When gaseous Co(SiH3)(CO)4 (name: tetracarbonyl(silyl)cobalt) is calculated with ωB97M-V without VV10//ωB97X-D3(BJ) (remark: not checked against measurements), the mean static electronic polarizability ⟨α⟩ is 17.2 Å^3.
When gaseous MoCl5 (name: molybdenum pentachloride) is calculated with ωB97M-V without VV10//ωB97X-D3(BJ) (remark: not checked against measurements), the mean static electronic polarizability ⟨α⟩ is 18.4 Å^3.